| compound | space group | system | functional | remark | result | lab value |
|---|---|---|---|---|---|---|
| AgAu$_4$Pd$_4$ | I4/mmm | (100) facet, film thickness 4.2 Å | DFT (r2SCAN) | - | mean distance to the nearest neighbour 2.754 Å; distance between the film's outermost nuclei 2.814 Å; shortest distance between two atoms 2.598 Å | - |
| Zr$_2$Ge | P$\bar{6}$2m | - | OFR2 | doubtful: it includes the strain energy of another functional's geometry | formation energy -0.75 eV per atom | - |
| Ga$_3$CoZr$_2$ | - | (10$\bar{1}$0)-oriented film, ca. 9 Å thick, in the ordered crystal's own setting | BEEF-vdW | - | density of states within about 0.2 eV of the Fermi level 0.916 states/eV per atom | - |
| ZrPdF$_6$ | R$\bar{3}$ | - | PBEsol+DMFT | - | largest lasting moment of a d shell in the paramagnet 1.850 μB; largest instantaneous moment of a d shell 1.889 μB | - |
| BiGaZn | F$\bar{4}$3m | point defect N$_{\mathrm{i}}^{×}$, 24-atom supercell | DFT (PBEsol) | - | calculated gap between filled and empty levels 0.000 eV | - |
| Cu$_2$YAs$_2$ | P$\bar{3}$m1 | (11$\bar{2}$0) facet, film thickness 4.0 Å | hybrid DFT (HSE06) | - | work function 4.56 eV | - |
| TiCr3C2Si2 | P3m1 | Ge substituting for C (next to 3 Cr and 3 Ti), 1 in 8 | DFT (PBEsol) | - | lattice constant a 2.961 Å; lattice constant c 11.88 Å; mean distance from the doped site to its 6 nearest neighbours 2.294 Å; change in volume per atom 4.096 % | - |
| CoS$_2$Cl$_2$ | C2/m | (001) facet, film thickness 13.9 Å | TM | doubtful: a missing or small moment may come from starting with too little spin, or none | work function 5.85 eV | - |
| Cu$_2$SiSeTe$_2$ | Cmc2$_1$ | - | PBEsol+D3 | - | volume 23.0 Å³ per atom | - |
| Bi$_2$S$_3$ (bismuth(III) sulfide) | P$\bar{1}$ | point defect Mg$_{\mathrm{Bi}}$ (site 2 of 3), 1 out of 12 | hybrid DFT (HSE06) | - | calculated widest gap near the Fermi level 1.311 eV; calculated gap between filled and empty levels 0.000 eV | undoped Bi2S3 (phase not stated): band gap 1.3 eV (direct, approximate) |
| Pd$_5$MnAs | P4/mmm | point defect V$_{\mathrm{Pd}}^{×}$ (11-fold site), 28-atom simulation cell, with respect to the elemental phases | DFT (PBEsol) | - | formation energy 1.53 eV | - |
| W$_3$Ta$_3$B$_4$ | C2 | point defect V$_{\mathrm{B}}^{×}$ (site 3 of 3), 30-atom simulation cell, with respect to the elemental phases | MACE-MPA-0 (machine-learned potential) | - | formation energy 2.29 eV | - |
| GaRhLa | P6$_3$/mmc | (11$\bar{2}$0) facet, film thickness 4.4 Å | DFT (PBEsol) | doubtful | density of states within about 0.2 eV of the Fermi level 0.744 states/eV per atom | - |
| anti-CdI2-type CTa$_2$ | - | (11$\bar{2}$0) facet, film thickness 4.6 Å | DFT (r2SCAN) | - | mean distance to the nearest neighbour 2.101 Å; distance between the film's outermost nuclei 3.006 Å; shortest distance between two atoms 2.068 Å | - |
| Zr2Ru3PdSi3 | Amm2 | neutral Zr vacancy, 36-atom cell | HSE12s | - | density of states within about 0.4 eV of the Fermi level 0.417 states/eV per atom | - |
| Al$_4$In$_2$AsSb$_5$ | P1 | point defect V$_{\mathrm{Al}}^{×}$ (site 1 of 4), 24-atom simulation cell, with respect to the elemental phases | MACE-MPA-0 (machine-learned potential) | - | formation energy 1.74 eV | - |